Simulation summary

aniline adsorbed on Si(100)-(2×1), with one NH2 and one H on each dimer, and every NH2 on the same side of the row, coverage 0.85 per nm², intact | r2SCAN+rVV10 (remark: not checked against measurements) | E_ads (negative for stable adsorption): -0.65 eV
NiCp2 adsorbed on amorphous Al2O3 with 7.2 OH per nm², coverage 0.90 per nm², intact | rev-vdW-DF2//r2SCAN+rVV10 (remark: not checked against measurements; one small patch, and a learned potential made the glass; the surface is metastable, as it has a lower form) | E_ads (negative for stable adsorption): -0.76 eV
MoO₂ on the (321) surface of molybdenum precovered with 16.2 silicon atoms per nm², 1.11 nm² cell | RPBE//rev-vdW-DF2 (remark: the same calculation in rev-vdW-DF2 missed its lab check on clean surfaces; the surface itself rearranges) | adsorption energy (negative values indicate binding): -4.70 eV | change in adsorbate binding energy from the clean surface (positive = weakened, negative = strengthened): 1.49 eV
acetic acid adsorbed on α-cristobalite SiO2(101) with 4.9 Si-CH3 per nm², coverage 0.61 per nm², intact | RPBE-D3//r2SCAN+rVV10 (remark: not checked against measurements) | E_ads (negative for stable adsorption): -0.46 eV
3-hexyne adsorbed on bare TiN(100), coverage 0.86 per nm², intact | vdW-DF2 (remark: the same calculation in r2SCAN+rVV10 missed its lab check; a bond of the surface opens) | E_ads (negative for stable adsorption): -0.64 eV
Al(CH₃)₂F* on Rh(211) | RPBE//rev-vdW-DF2 (remark: the same calculation in rev-vdW-DF2 missed its lab check; some starts fell apart, so it may be short-lived) | adsorption energy (negative values indicate binding): -1.30 eV | E_f (vs. Al(s), CH₄(g), HF(g), H₂(g)): -1.26 eV
NF3 adsorbed on bare monoclinic HfO2(-111), coverage 0.76 per nm², intact | r2SCAN+rVV10 (remark: not checked against measurements; at best metastable, as a reacted form is lower in r2SCAN+rVV10) | E_ads (negative for stable adsorption): -0.51 eV
SiMe3(NHSiMe3) adsorbed on Ru(0001), with a full layer of H in fcc hollows, coverage 0.99 per nm², intact | vdW-DF2 (remark: not checked against measurements) | E_ads (negative for stable adsorption): -0.58 eV
Zr(NEtMe)4 adsorbed on amorphous Si3N4 with 4.3 NH2 and 4.3 NH per nm², coverage 0.43 per nm², intact | ωB97M-V//r2SCAN+rVV10 (remark: not checked against measurements; one small patch, and a learned potential made the glass; the surface is metastable, as it has a lower form; a bond of the surface opens) | E_ads (negative for stable adsorption): -1.78 eV
Ru(EtCp)2 adsorbed on 4H-SiC(0001), with one OH on each top Si atom, coverage 1.02 per nm², intact | HSE06-D3//r2SCAN+rVV10 (remark: not checked against measurements; an idealized termination) | E_ads (negative for stable adsorption): -0.80 eV
(CH₃)₃CNH₂ on the Mo/Si-terminated (110) surface of tetragonal MoSi₂ | RPBE//rev-vdW-DF2 (remark: the same calculation in rev-vdW-DF2 missed its lab check) | adsorption energy (negative values indicate binding): -0.41 eV | formation energy relative to CH₄(g), NH₃(g) and H₂(g): 2.92 eV
ClF₃ adsorbate on a fluorinated wurtzite-type ZnO(101̄0) slab, 11.9 F atoms/nm², coverage 0.75 per nm², intact | rev-vdW-DF2//r2SCAN+rVV10 (remark: not checked against measurements; the surface is metastable, as it has a lower form; at best metastable, as a reacted form is lower in r2SCAN+rVV10) | E_ads (negative for stable adsorption): -0.57 eV
C₂H₂* on Ir(211) | RPBE//rev-vdW-DF2 (remark: the same calculation in rev-vdW-DF2 missed its lab check) | adsorption energy (negative values indicate binding): -2.56 eV | E_form using CH₄ gas and H₂ gas as references: 1.98 eV